DFT results

At the r²SCAN level, SiO2 [P3121] (α-quartz structure, in compression along [0001], other stresses relaxed) shows a true compressive stress at 12% compression of 13.0 GPa.
At the LAK on r2SCAN geometries level, an O atom (bonded to 2 In, 1 Ga and 1 Zn; 3.96 Å from the defect) at interstitial H (charge +1; as a hydroxyl; nearest metals Ga at 2.4 Å, In at 2.5 Å, In at 2.7 Å, In at 2.9 Å and In at 3.0 Å) in amorphous form of InGaZnO₄ (remark: such values missed their lab check; a learned potential made the glass) shows a NQCC C_Q for ¹⁷O of 1.74 MHz.
At the RPBE//r2SCAN+rVV10 level, the reaction H* + Cl* → HCl(g) (recombinative desorption) at neighbouring atoms of two dimers in one row (Si-H and Ge-Cl) on H-terminated Si(001)-(2×1) except at the reaction site (2.36 nm² cell) (remark: r2SCAN+rVV10 missed its lab check on barriers; a lower path may exist; the saddle may be that of another motion) shows a reaction barrier of 2.37 eV, a ΔE‡_rev (adsorbed products) of 0.00 eV and an energetic span δE, max(Ej − Ei) with state j after state i, desorption included of 2.37 eV.
At the RPBE level, B/Ru(0001) (single adatom) (remark: the same calculation in r2SCAN+rVV10 missed its lab check on barriers) shows a surface migration energy by the hopping mechanism, easiest direction of 0.496 eV.
According to LC-ωPBE-D3(BJ)/SMD//B3LYP-D4, aqueous-phase rupture of the Si–O linkage by H2O in aluminum silicate modeled as the cluster Si(OH)₃-OAl(OH)₂(H₂O) (3 further explicit waters, in pure water, associative path) (remark: this method missed its lab check; the metal has fewer neighbors than in many solids, so may react far more easily than its film; the metal may hold too few waters; forms with a further bridge, which can be much lower, were left out) has a Gibbs free energy of activation ΔG‡ at 25 °C for the greatest climb from the reactants or any previously reached minimum of 79.1 kJ mol⁻¹ and a log10 of the per-bond transition state theory rate in s⁻¹ at 25 °C in pure H2O of -1.1.
At the r2SCAN+rVV10 level, Si(100)-(2×1) with mixed OH/H termination (one OH and one H on every dimer, all OH on a common side of the row) in which 1.7 OH/nm² have been swapped for Cl (1.18 nm² cell) shows a mean Bader charge of added Cl bonded to 1 Si of -0.78 e and a d_Cl-Si (avg.), added Cl bound to 1 Si of 2.100 Å.
At the HSE06 level, LaNiP [P63/mmc] (r2SCAN structure) shows a ⟨vF⟩ of 4.21 ×10⁵ m/s.
According to transition-state theory on ωB97M-V//PBE0-D3(BJ), the gas-phase reaction Bi(NMe2)3 + H2O → Bi(NMe2)2(OH) + HNMe2 (remark: not checked against measurements; the barrier from the reactants' complex may be much higher) has a log10 of the effective first-order rate constant in s⁻¹ for 100 Pa of coreactant at 200 °C of 2.2, a log10 of the effective first-order rate constant in s⁻¹ for 100 Pa of coreactant at 300 °C of 2.3 and a log10 of the effective first-order rate constant in s⁻¹ for 100 Pa of coreactant at 400 °C of 2.4.